Computed values

r²SCAN+rVV10 run on double perovskite Ba2CaO6Te finished: volume = 14.7 Å³/atom
r²SCAN+rVV10 run on Cs2HgCl2F2 (I4/mmm) finished: volume = 26.8 Å³/atom
r²SCAN+rVV10 run on BrI2Rb3 (Immm, No. 71) finished: volume = 45.8 Å³/atom
r²SCAN run on Gd5O12Ru2 (C2/m, No. 12) finished: volume = 13.6 Å³/atom